Simulation summary

Task: estimate the DD-r²SCAN result for F on O's site next to Zr on La's site in hexagonal La2O3 [P-3m1] (in its lowest form at each charge) (remark: not checked against measurements).
Answer: Ω_rel for q = +2 with EF at the valence-band maximum -3.1 Å3, charge-state +2 relaxation volume, Fermi level pinned to the conduction band edge -2.2 Å3, linear strain dependence of the formation energy under in-plane biaxial tension on (001), defect charge +2, Fermi level pinned at the valence band edge 107 meV/%, strain sensitivity of the defect formation energy under [100] uniaxial tensile stress, signed minimum over orientations (q = +2, Fermi level at VBM) -15 meV/% and max. dE_f/dε over orientations (uniaxial stress ∥ [100], tensile ε > 0, q = +2, EF = E_VBM) 41 meV/%

Task: estimate the DD-r²SCAN result for an As antisite on the B site adjacent to a Si substitutional on B in c-BAs (most stable configuration of each charge state) (remark: not checked against measurements).
Answer: V_rel (q = 0) 30.4 Å3, (dE_f/dε_∥)_min over orientations, (001) biaxial strain, tension positive, q = 0 -466 meV/%, max. slope of formation energy vs. (001) biaxial tensile strain across orientational variants of the defect, charge 0 -338 meV/%, minimum ∂E_form/∂ε over orientations, uniaxial tension along [110] with lateral relaxation, charge state 0 -238 meV/% and strain derivative of the defect formation energy for uniaxial stress along [110] (tensile strain positive), charge state 0, maximum over defect orientations -122 meV/%

Q: What does r2SCAN meta-GGA give for a Hg substitutional on Ga in GaP (most stable configuration of each charge state) (remark: not checked against measurements)?
A: The Ω_rel for q = -1 with EF at the valence-band maximum is 8.3 Å3, the charge-state -1 relaxation volume, Fermi level pinned to the conduction band edge is 11.4 Å3, the linear strain dependence of the formation energy under in-plane biaxial tension on (001), defect charge -1, Fermi level pinned at the valence band edge is -52 meV/% and the strain derivative of the defect formation energy under uniaxial tension along [110], charge state -1, Fermi level at the VBM is -26 meV/%.

Task: estimate the r2SCAN meta-GGA result for the B interstitial in Pd2Si [P-62m, No. 189] (lowest-energy site, B coordinated by 2 Si and 3 Pd) (remark: rough, from a coarse k-mesh).
Answer: relaxation volume ΔV_rel 6.9 Å3

Task: estimate the r2SCAN meta-GGA result for the Ni interstitial in GaAs (most stable configuration on the diffusion path) (remark: this method missed its lab check).
Answer: V_rel (q = 0) 7.4 Å3

Task: estimate the DD-r²SCAN result for an As substitutional on Si adjacent to the C self-interstitial in 4H-SiC (most stable configuration of each charge state) (remark: not checked against measurements).
Answer: V_rel (q = 0) 13.8 Å3, biaxial strain coefficient of the formation energy, (001) plane, tensile strain positive, charge state q = 0 -484 meV/%, minimum ∂E_form/∂ε over orientations, uniaxial tension along [100] with lateral relaxation, charge state 0 -270 meV/% and strain derivative of the defect formation energy for uniaxial stress along [100] (tensile strain positive), charge state 0, maximum over defect orientations -39 meV/%

Q: What does r2SCAN meta-GGA give for interstitial Pd in rutile SnO2 [P42/mnm] (in the lowest form on its migration path) (remark: not checked against measurements)?
A: The Ω_rel for q = +2 with EF at the valence-band maximum is 13.1 Å3 and the charge-state +2 relaxation volume, Fermi level pinned to the conduction band edge is 30.2 Å3.

Task: estimate the HSE06 hybrid DFT result for a C substitutional on Si adjacent to a Ga substitutional on Si in α-quartz SiO2 [P3221, No. 154] (most stable configuration of each charge state) (remark: not checked against measurements).
Answer: Ω_rel for q = -1 with EF at the valence-band maximum -21.3 Å3, charge-state -1 relaxation volume, Fermi level pinned to the conduction band edge -38.1 Å3, linear strain dependence of the formation energy under in-plane biaxial tension on (001), defect charge -1, Fermi level pinned at the valence band edge 67 meV/%, strain sensitivity of the defect formation energy under [100] uniaxial tensile stress, signed minimum over orientations (q = -1, Fermi level at VBM) -5 meV/% and max. dE_f/dε over orientations (uniaxial stress ∥ [100], tensile ε > 0, q = -1, EF = E_VBM) 65 meV/%

Q: What does HSE06 hybrid DFT give for N on O's site next to P on Si's site in HfSiO4 [I41/amd] (in its lowest form at each charge) (remark: not checked against measurements)?
A: The V_rel (q = 0) is -0.6 Å3, the biaxial strain coefficient of the formation energy, (001) plane, tensile strain positive, charge state q = 0 is -21 meV/%, the minimum ∂E_form/∂ε over orientations, uniaxial tension along [100] with lateral relaxation, charge state 0 is -13 meV/% and the strain derivative of the defect formation energy for uniaxial stress along [100] (tensile strain positive), charge state 0, maximum over defect orientations is -7 meV/%.

Task: estimate the r2SCAN meta-GGA result for S on O's site next to W on Hf's site in monoclinic HfO2 [P21/c] (in its lowest form at each charge) (remark: not checked against measurements).
Answer: V_rel (q = 0) 1.0 Å3

Task: estimate the DD-r²SCAN result for Mg on Ca's site next to a vacancy of Ca in CaF2 [Fm-3m] (in the lowest form on its migration path) (remark: not checked against measurements).
Answer: Ω_rel for q = -2 with EF at the valence-band maximum 9.2 Å3 and charge-state -2 relaxation volume, Fermi level pinned to the conduction band edge -13.6 Å3

Q: What does HSE06 hybrid DFT give for an In substitutional on Ga adjacent to the O self-interstitial in β-Ga2O3 (most stable configuration of each charge state) (remark: the pair may not be bound; not checked against measurements)?
A: The Ω_rel for q = +1 with EF at the valence-band maximum is 16.6 Å3 and the charge-state +1 relaxation volume, Fermi level pinned to the conduction band edge is 24.0 Å3.